1. monoclinic HfO2, silicon on the hafnium site next to yttrium on the hafnium site, charge 0, spin 1/2, about C1 symmetry, nucleus: Hf with 7 O at 2.05 to 2.23 Å, 2.16 Å from the atom with the most spin: r2SCAN on HSE06 geometries (remark: a lower, rearranged state exists; the isotropic part lacks core polarization) isotropic ¹⁷⁷Hf hyperfine coupling a -9.91 MHz, axial ¹⁷⁷Hf hyperfine coupling b (A∥ = a + 2b) -0.48 MHz
2. a-GaZnO (Ga:Zn = 5:1), Ga atom (bonded to 4 O at 1.82 to 1.96 Å), sample 4, generated by quenching, no defect introduced: HSE06 on r2SCAN geometries (remark: such values missed their lab check; a learned potential made the glass) quadrupole coupling C_Q of ⁷¹Ga 26.2 MHz